An In atom (bonded to 6 O at 2.12 to 2.22 Å) in amorphous InZnO_x (In/Zn = 2/1) (melt-quench model no. 4, without defects) was studied in HSE06 on r²SCAN geometries (remark: such values missed their lab check, which had only other elements; a learned potential made the glass), where its quadrupole coupling C_Q of ¹¹⁵In equals 153 MHz.